| formula | case | method | remark | activation energy from the adsorbed state [eV] | E_TS − E_separated reactants [eV] | reverse barrier from the adsorbed products [eV] | highest overall barrier between any state and a later state, with the desorption step counted [eV] |
|---|---|---|---|---|---|---|---|
| α-cristobalite SiO2(101) with 4.9 F per nm² | ligand transfer F* + CF3COOH → CF3COO* + HF, which hands CF3COO to a top Si atom (originally bonded to 3 O and 1 F), 1.63 nm² cell | ωB97M-V//r2SCAN+rVV10 | r2SCAN+rVV10 missed its lab check on barriers | 1.28 | 0.77 | 0.12 | 1.28 |